## InAsO4 (Cmcm), no spin
r2SCAN meta-GGA results
E$_{f}$: -1.59 eV per atom
experiment: InAsO4 (phase not stated): formation enthalpy = -233.8 kcal/mol (298 K)

## Al$_{2}$SrTe$_{4}$ (I422)
r2SCAN meta-GGA results
E$_{f}$: -1.00 eV per atom